Relaxed structures from a DFT study of Al on Sc's site next to Zr on Sc's site in Sc2O3 (Ia-3)

They can include metastable forms, forms that only their symmetry keeps from distorting, and reference structures, such as a clean host or a free molecule. Many lattices were held, and may come from another functional. Learned potentials proposed many of the starting structures, and made any amorphous part.

A supercell with the defect (1 Al, 48 O, 30 Sc and 1 Zr atoms, charge -1), relaxed in r2SCAN:
80
Lattice="0 9.8337 0 0 0 -9.8337 -9.8337 0 0" pbc="T T T"
Sc -0.081 4.836 -9.742
Zr -2.279 2.145 -9.647
O -3.671 3.596 -9.023
O -1.288 8.572 -9.009
O -6.282 1.284 -8.901
O -8.442 6.219 -8.885
O -0.72 1.173 -8.598
O -3.964 6.294 -8.562
O -5.869 8.432 -8.553
O -8.828 3.527 -8.543
O -8.57 8.976 -8.545
O -3.559 0.937 -8.428
O -6.221 3.983 -8.435
O -1.284 5.943 -8.426
Sc -9.802 7.396 -7.768
Sc -4.945 2.467 -7.74
Sc -2.718 4.75 -7.507
Sc -7.044 0.003 -7.387
Sc -7.727 4.924 -7.364
Sc -2.039 9.779 -7.373
Sc -0.135 2.552 -7.116
Sc -4.889 7.345 -7.03
O -8.531 0.902 -6.288
O -6.202 5.859 -6.312
O -3.607 8.894 -6.323
O -5.86 1.389 -6.217
O -3.967 3.508 -6.243
O -1.299 4.07 -6.176
O -8.876 6.335 -6.195
O -0.923 8.436 -6.221
O -1.4 1.296 -5.889
O -8.457 3.635 -5.861
O -6.3 8.544 -5.859
O -3.535 6.218 -5.832
Sc -9.82 0.015 -4.935
Sc -4.913 0.004 -4.92
Sc -7.394 2.105 -4.943
Sc -2.453 2.824 -4.917
Sc -9.814 4.921 -4.89
Sc -4.894 4.923 -4.948
Sc -7.37 7.035 -4.906
Sc -2.466 7.715 -4.923
O -3.516 1.289 -3.965
O -6.31 3.624 -3.992
O -1.384 6.227 -3.954
O -8.442 8.551 -3.943
O -8.894 1.393 -3.61
O -0.93 3.512 -3.607
O -5.852 6.302 -3.635
O -3.975 8.453 -3.621
O -6.215 0.937 -3.525
O -3.628 3.977 -3.54
O -8.542 5.887 -3.489
O -1.292 8.914 -3.529
Sc -4.917 2.458 -2.805
Sc -0.02 7.394 -2.775
Sc -7.041 4.899 -2.466
Sc -2.112 4.93 -2.481
Sc -7.758 0.015 -2.434
Sc -2.792 0.01 -2.428
Sc -9.825 2.425 -2.095
Sc -4.929 7.373 -2.118
O -8.566 3.925 -1.396
O -3.644 5.869 -1.411
O -6.23 8.903 -1.392
O -1.223 0.838 -1.265
O -3.966 1.398 -1.281
O -5.887 3.524 -1.302
O -0.955 6.275 -1.281
O -9.002 8.528 -1.237
O -1.42 3.588 -1.012
O -6.348 6.223 -0.968
O -3.541 8.548 -0.938
O -8.514 1.221 -0.846
Sc -4.91 0.007 -0.016
Sc -7.396 2.787 0
Sc -4.965 4.947 -0.007
Sc -2.441 7.042 -0.009
Sc -7.404 7.751 -0.009
Al -9.793 9.782 -0.004

A supercell with the defect (1 Al, 48 O, 30 Sc and 1 Zr atoms, charge -1), relaxed in HSE06:
80
Lattice="0 9.8337 0 0 0 -9.8337 -9.8337 0 0" pbc="T T T"
Sc -7.394 2.788 -9.832
Sc -0.077 4.838 -9.746
Zr -2.275 2.151 -9.639
O -3.676 3.593 -9.025
O -1.292 8.566 -9.002
O -6.275 1.285 -8.899
O -8.444 6.22 -8.883
O -0.721 1.17 -8.598
O -3.961 6.29 -8.564
O -5.871 8.435 -8.551
O -8.825 3.533 -8.544
O -8.567 8.97 -8.543
O -3.553 0.94 -8.435
O -6.221 3.98 -8.437
O -1.281 5.938 -8.432
Sc -9.805 7.395 -7.768
Sc -4.942 2.467 -7.739
Sc -2.705 4.733 -7.514
Sc -7.043 0.004 -7.384
Sc -7.726 4.924 -7.363
Sc -2.038 9.781 -7.373
Sc -0.148 2.558 -7.128
Sc -4.887 7.343 -7.03
O -8.525 0.899 -6.278
O -6.203 5.862 -6.31
O -3.606 8.893 -6.321
O -5.86 1.388 -6.217
O -3.962 3.51 -6.246
O -1.297 4.07 -6.169
O -8.874 6.334 -6.196
O -0.924 8.44 -6.222
O -1.397 1.298 -5.893
O -8.458 3.637 -5.863
O -6.297 8.543 -5.861
O -3.543 6.225 -5.826
Sc -9.819 0.017 -4.934
Sc -4.913 0.004 -4.92
Sc -7.395 2.106 -4.943
Sc -2.453 2.823 -4.917
Sc -9.814 4.922 -4.889
Sc -4.895 4.925 -4.949
Sc -7.369 7.037 -4.907
Sc -2.467 7.715 -4.922
O -3.518 1.29 -3.964
O -6.311 3.625 -3.989
O -1.383 6.228 -3.949
O -8.443 8.55 -3.938
O -8.894 1.39 -3.606
O -0.933 3.515 -3.602
O -5.857 6.301 -3.634
O -3.974 8.456 -3.62
O -6.217 0.94 -3.528
O -3.628 3.974 -3.545
O -8.542 5.889 -3.491
O -1.293 8.913 -3.531
Sc -4.918 2.457 -2.806
Sc -0.021 7.394 -2.775
Sc -7.042 4.902 -2.466
Sc -2.113 4.928 -2.48
Sc -7.757 0.014 -2.434
Sc -2.794 0.01 -2.426
Sc -9.825 2.424 -2.093
Sc -4.929 7.374 -2.12
O -8.566 3.924 -1.392
O -3.644 5.872 -1.412
O -6.232 8.9 -1.389
O -1.228 0.847 -1.263
O -3.973 1.388 -1.288
O -5.891 3.527 -1.304
O -0.956 6.27 -1.281
O -8.999 8.529 -1.238
O -1.419 3.587 -1.009
O -6.346 6.224 -0.97
O -8.51 1.226 -0.851
O -3.544 8.545 -0.941
Sc -4.908 0.006 -0.017
Sc -4.964 4.946 -0.009
Sc -2.443 7.04 -0.009
Sc -7.402 7.753 -0.007
Al -9.794 9.782 -0.002

A supercell with the defect (1 Al, 48 O, 30 Sc and 1 Zr atoms, charge -1), relaxed in PBEsol:
80
Lattice="0 9.8337 0 0 0 -9.8337 -9.8337 0 0" pbc="T T T"
Zr -2.287 2.128 -9.659
Sc -0.083 4.833 -9.74
O -3.665 3.592 -9.022
O -1.295 8.571 -8.998
O -6.277 1.286 -8.9
O -8.444 6.219 -8.88
O -0.728 1.185 -8.598
O -3.962 6.291 -8.559
O -5.869 8.436 -8.552
O -8.828 3.53 -8.543
O -8.567 8.97 -8.539
O -3.56 0.933 -8.436
O -6.219 3.981 -8.438
O -1.286 5.94 -8.431
Sc -9.805 7.394 -7.771
Sc -4.941 2.466 -7.746
Sc -2.728 4.751 -7.508
Sc -7.035 0.003 -7.385
Sc -7.731 4.925 -7.365
Sc -2.037 9.785 -7.367
Sc -0.131 2.551 -7.104
Sc -4.889 7.346 -7.023
O -8.528 0.901 -6.285
O -6.202 5.862 -6.309
O -3.606 8.897 -6.318
O -5.859 1.387 -6.218
O -3.968 3.516 -6.245
O -1.302 4.066 -6.181
O -8.876 6.329 -6.194
O -0.923 8.44 -6.219
O -1.392 1.3 -5.886
O -8.461 3.632 -5.864
O -6.296 8.543 -5.86
O -3.54 6.224 -5.828
Sc -9.816 0.014 -4.935
Sc -4.914 0.004 -4.919
Sc -7.393 2.1 -4.943
Sc -2.455 2.831 -4.921
Sc -9.815 4.919 -4.893
Sc -4.895 4.927 -4.948
Sc -7.371 7.03 -4.907
Sc -2.466 7.723 -4.921
O -3.52 1.291 -3.964
O -6.309 3.624 -3.99
O -1.383 6.226 -3.952
O -8.443 8.55 -3.939
O -8.892 1.39 -3.609
O -0.932 3.518 -3.607
O -5.856 6.3 -3.635
O -3.975 8.457 -3.621
O -6.215 0.939 -3.529
O -3.628 3.976 -3.545
O -8.543 5.887 -3.494
O -1.292 8.911 -3.531
Sc -4.918 2.46 -2.812
Sc -0.019 7.391 -2.781
Sc -7.036 4.9 -2.466
Sc -2.107 4.931 -2.48
Sc -7.76 0.013 -2.435
Sc -2.8 0.008 -2.433
Sc -9.822 2.428 -2.092
Sc -4.928 7.372 -2.113
O -8.564 3.923 -1.395
O -3.644 5.871 -1.408
O -6.23 8.9 -1.389
O -1.228 0.842 -1.269
O -3.961 1.398 -1.281
O -5.886 3.529 -1.303
O -0.96 6.274 -1.281
O -8.993 8.52 -1.239
O -1.419 3.584 -1.008
O -6.344 6.223 -0.97
O -8.51 1.223 -0.852
O -3.544 8.548 -0.943
Sc -4.913 0.006 -0.02
Sc -7.395 2.794 0
Sc -4.963 4.946 -0.006
Sc -2.443 7.037 -0.008
Sc -7.401 7.753 -0.006
Al -9.791 9.78 -0.004

A supercell with the defect (1 Al, 48 O, 30 Sc and 1 Zr atoms, charge -1), relaxed in RPBE:
80
Lattice="0 9.8337 0 0 0 -9.8337 -9.8337 0 0" pbc="T T T"
Sc -0.088 4.829 -9.736
Zr -2.28 2.137 -9.648
O -3.664 3.597 -9.031
O -1.3 8.577 -9.009
O -6.285 1.281 -8.905
O -8.435 6.213 -8.888
O -0.712 1.184 -8.599
O -3.968 6.302 -8.568
O -5.865 8.424 -8.557
O -8.829 3.518 -8.543
O -8.571 8.976 -8.533
O -3.563 0.931 -8.422
O -6.216 3.986 -8.428
O -1.284 5.941 -8.415
Sc -9.8 7.396 -7.767
Sc -4.943 2.465 -7.742
Sc -2.721 4.746 -7.511
Sc -7.044 0.004 -7.386
Sc -7.728 4.926 -7.364
Sc -2.039 9.779 -7.371
Sc -0.138 2.555 -7.112
Sc -4.888 7.345 -7.031
O -8.537 0.905 -6.298
O -6.197 5.858 -6.32
O -3.612 8.898 -6.332
O -5.855 1.397 -6.213
O -3.971 3.5 -6.241
O -1.297 4.078 -6.183
O -8.88 6.344 -6.19
O -0.919 8.429 -6.216
O -1.408 1.294 -5.884
O -8.45 3.64 -5.856
O -6.309 8.549 -5.857
O -3.523 6.212 -5.834
Sc -4.894 4.924 -4.95
Sc -9.818 0.016 -4.936
Sc -4.912 0.005 -4.92
Sc -7.393 2.106 -4.944
Sc -2.454 2.825 -4.919
Sc -9.811 4.921 -4.888
Sc -7.369 7.037 -4.906
Sc -2.466 7.715 -4.925
O -3.507 1.286 -3.967
O -6.318 3.628 -3.997
O -1.392 6.225 -3.955
O -8.432 8.555 -3.943
O -8.896 1.4 -3.613
O -0.928 3.505 -3.61
O -5.849 6.308 -3.641
O -3.978 8.446 -3.627
O -6.209 0.935 -3.516
O -3.633 3.98 -3.536
O -8.546 5.887 -3.479
O -1.287 8.919 -3.524
Sc -4.915 2.459 -2.805
Sc -0.02 7.393 -2.774
Sc -7.043 4.897 -2.467
Sc -2.114 4.932 -2.481
Sc -7.755 0.016 -2.434
Sc -2.791 0.011 -2.429
Sc -9.826 2.424 -2.095
Sc -4.929 7.374 -2.12
O -8.572 3.927 -1.402
O -3.649 5.866 -1.42
O -6.225 8.906 -1.399
O -1.22 0.833 -1.273
O -3.961 1.41 -1.274
O -5.886 3.516 -1.3
O -0.951 6.278 -1.275
O -9.002 8.514 -1.233
O -1.435 3.587 -1.01
O -6.359 6.219 -0.969
O -3.534 8.551 -0.937
O -8.503 1.216 -0.843
Sc -4.91 0.006 -0.017
Sc -7.396 2.787 -0.002
Sc -4.969 4.951 -0.007
Sc -2.441 7.042 -0.009
Sc -7.403 7.749 -0.009
Al -9.792 9.78 -0.005
